Within HSE06, as a correction to r²SCAN+rVV10, the LiCd4Zn6InS12 (0 0 1) surface (P2/m) is found to have an ionisation energy by HSE06 at the most stable face of 7.24 eV and an electron affinity by HSE06 of 4.82 eV.

When TiSe2 (P-3m1) is measured, the density is 5.26 g/cm³ (hexagonal) and the cohesive energy is 4.49 eV per atom (heats of formation). 1T-TiSe2 (P-3m1) was studied in r²SCAN+rVV10, where its density equals 5.17 g/cm³, its energy above competing phases equals -41 meV/atom, its cohesive energy equals 4.74 eV/atom and its states at Fermi level equals 0.18 per eV per atom.